Within PBEsol, an isolated sheet of NiO8Cl2 (in-plane strain: +1%, biaxial) is found to have a maximum spin magnetic moment on a single atom of 1.606 μB, a strain energy of 0.072 meV per atom and an avg. in-plane σ_2D (tension > 0) of 0.492 N/m.
Within PBE, ordered Ga0.5Al0.5N in R3m, No. 160 (pressurized to 0.5 GPa) (remark: without LO-TO splitting) is found to have a highest Γ-point phonon frequency of 694 cm^-1.
cubic aluminum nitride in F-43m, No. 216 (ε_[111] = -0.75%, uniaxial) was studied in PBE+D4, where its theoretical energy gap equals 3.27 eV. Measurements on unstrained AlN (zincblende, F-43m) find a band gap of 5.34 eV.
GaCaGeH in P3m1, No. 156 (biaxial ε_∥ = -1%, (0001) plane) was studied in PBE, where its minimum optical phonon frequency ω_min at the Γ point (imaginary modes negative) equals 139.4 cm^-1.
Co3Fe5B4 in Cm, No. 8 (biaxial ε_∥ = -1.6%, (010) plane) was studied in LDA, where its maximum first-shell bond length around cobalt equals 2.631 angstrom and its strain component in the direction normal to (010) equals 1.712 %.
ordered Mg0.5Zn0.5SnO3 in Pm, No. 6 (uniaxial [010] strain of +1.5%, laterally clamped) was studied in PBEsol, where its average nearest-neighbor distance ⟨d_NN⟩ equals 2.045 angstrom, its minimum first-shell distance around O equals 2.018 angstrom and its maximum first-shell bond length around oxygen equals 2.295 angstrom.
Within rSCAN, Pd3Bi2AlBr2 in I-4m2 (remark: doubtful: it includes the strain energy of another functional's geometry) is found to have a formation energy per atom of -0.45 eV atom⁻¹.
ordered SnS0.25Se0.25Te0.5 in Pm, No. 6 was studied in rev-vdW-DF2, where its conduction-band effective mass equals 0.21 m_0.